DFT results

| Compound | System | Functional | Remark | Result |
|---|---|---|---|---|
| F atom adsorbed on Mo(110) at a Si precoverage of 14.3 nm⁻² | 1.12 nm² cell | rev-vdW-DF2 | - | d(F_ads–Si_surf), shortest 1.63 Å |
| atomic F adsorbed on Si-terminated C54-TiSi2(111) | - | rev-vdW-DF2 | - | d(F_ads–Si_surf), shortest 1.64 Å |
| atomic F adsorbed on Ni/Si-terminated NiSi(010) (axes b < a < c) | - | rev-vdW-DF2 | - | d(F_ads–Si_surf), shortest 1.63 Å |
| atomic F adsorbed on amorphous SiO2 with 4.1 OH per nm² | coverage 0.69 per nm² | r2SCAN+rVV10 | one small patch, and a learned potential made the glass; the surface is metastable, as it has a lower form; a bond of the surface opens | length of the shortest adsorbate-to-surface F-Si bond 1.59 Å |
| adsorbed XeF₂ on the clean p(2×2)-reconstructed Si₀.₅Ge₀.₅(100) surface with buckled dimers | coverage 0.82 per nm², reacted: split into Xe (unbound) and 2 × F (on Si), 2 Xe-F bonds opened | r2SCAN+rVV10 | one random arrangement of the alloy | length of the shortest adsorbate-to-surface F-Si bond 1.61 Å |